r2SCAN+rVV10 predicts that the reaction H2O(g) → OH* + H* (dissociative adsorption; OH goes to the In atom and H to the P atom) at two bonded surface atoms (bare In and bare P) on InP(110) (clean surface) (A_cell = 1.47 nm²) (remark: charges from the smooth valence density) has a Bader charge summed over the atoms from the gas phase, adsorbed products of -1.09 e. r2SCAN+rVV10 gives the etch step *NH + HI(g) → I (on 1 Ga) + *NH-H (HI splitting its H-I bond) on (10-10) face of GaN with one F adsorbed on each topmost Ga site and one H on each topmost N site (A_cell = 0.99 nm²) (remark: charges from the smooth valence density) a transition-state Bader charge summed over all atoms of the incoming gas of -0.03 e and an overall Bader (AIM) charge on the atoms of gas-phase origin with the products adsorbed on the surface of 0.09 e. r2SCAN+rVV10 predicts that the etch step HF(g) → F (on 1 Zr) + H (on 1 O) (HF splitting its H-F bond, starting over Zr and O) on hydroxylated monoclinic ZrO2(-111) with 2.3 terminal OH, 2.3 bridging OH and 2.3 H2O per nm² (A_cell = 1.33 nm²) (remark: charges from the smooth valence density) has a transition-state Bader charge summed over all atoms of the incoming gas of -0.11 e and an overall Bader (AIM) charge on the atoms of gas-phase origin with the products adsorbed on the surface of -0.09 e. r2SCAN+rVV10 gives the etch step SOCl2(g) → Cl (on 1 Cu) + SOCl (on 3 Cu), with the surface's Cu-Cu and Cu-Cu formed, and Cu-Cu, Cu-Cu, Cu-Cu and Cu-Cu parted (SOCl2 breaking its S-Cl bond) on bare (111) surface of Cu2O (A_cell = 1.24 nm²) (remark: the surface is metastable, as it has a lower form; charges from the smooth valence density) an overall Bader (AIM) charge on the atoms of gas-phase origin with the products adsorbed on the surface of -0.89 e. r2SCAN+rVV10 gives the reaction Si2H6(g) → SiH3* + SiH3* (dissociative adsorption; SiH3 goes to the Ga atom and SiH3 to the P atom) at the two atoms of one dimer (bare Ga and bare P) on clean GaP(001)-2×4 with mixed dimers (2.36 nm² cell) (remark: charges from the smooth valence density) a Σq_Bader over the gas-derived atoms at the TS of -0.08 e. r2SCAN+rVV10 gives the etch step ClF3(g) → ClF2 (near the surface, with no covalent bond to it) + F (on 1 Se), where the ClF2 is held as an anion (ClF3 breaking its Cl-F bond) on monolayer MoSe2 (A_cell = 1.51 nm²) (remark: charges from the smooth valence density) a transition-state Bader charge summed over all atoms of the incoming gas of -0.36 e and an overall Bader (AIM) charge on the atoms of gas-phase origin with the products adsorbed on the surface of -1.39 e. r2SCAN+rVV10 gives the etch step SF4(g) → F (on 1 Sn) + SF3 (on 1 O) (SF4 breaking its S-F bond) on bare (110)-oriented rutile SnO2 surface (A_cell = 1.29 nm²) (remark: sensitive to the slab's thickness; charges from the smooth valence density) an overall Bader (AIM) charge on the atoms of gas-phase origin with the products adsorbed on the surface of -0.14 e. r2SCAN+rVV10 predicts that the etch step *AlCl2 + HCl(g) → *AlCl2-Cl + H (on 1 N), where Cl is shared with Al (HCl splitting its H-Cl bond; once the site has reacted with 2 HCl) on bare (10-10) surface of AlN (A_cell = 0.93 nm²) (remark: the molecule first splits at other atoms; the reference surface relaxed to a lower form; the saddle covers only a later part of the step; the site starts with other ligands than the equation's; charges from the smooth valence density) has a transition-state Bader charge summed over all atoms of the incoming gas of -0.41 e.